Calculated properties

amorphous Ge32Sb27Te41 (at.%)
functional: r2SCAN+rVV10
remark: a learned potential made the glass
density: 5.661 g/cm³
Young's modulus: 28.4 GPa
mean coordination: 2.99
mean bond length: 2.742 Å
formation energy: 0.0744 eV/atom

amorphous Si0.69Y0.19Al0.12O1.39N0.3
functional: r2SCAN+rVV10
remark: a learned potential made the glass
density: 3.150 g/cm³
Young's modulus: 112 GPa
mean coordination of the cations: 4.50
mean bond length: 1.860 Å
formation energy: -2.78 eV/atom